When I adatom on Ir(111) already carrying 7.8 CO species/nm² (slab area 1.03 × 10⁻¹⁴ cm² per cell) is calculated with rev-vdW-DF2 (remark: the layer rearranges into a higher form than its reference, and a lower one may exist), the shortest adsorbate-to-substrate I–Ir bond distance is 2.73 Å.